Computed values

transition-state theory on HSE06-D3(BJ)//r2SCAN+rVV10 gives the reaction H2(g) + CH3* → H* + CH4(g) (exchange with a surface group; the molecule's H atom bonds to the surface group's C atom, and the rest of the molecule stays on the surface) at a surface In atom on otherwise bare InP(111)A-(2 × 2) surface (P-H at a neighbouring site, 1.80 nm² periodic surface cell) (remark: not checked against measurements) a log10(rate/s⁻¹) per free site from the gas at 1 Torr, 400 °C of -5.9, a log10(rate/s⁻¹) per free site from the gas at 1 Torr, 550 °C of -4.2 and a log10(rate/s⁻¹) per free site from the gas at 1 Torr, 700 °C of -3.1.